Simulation summary

Task: estimate the DFT-PBEsol result for Ag2AlTe3 in Cc.
Answer: V/N 29.9 A^3/atom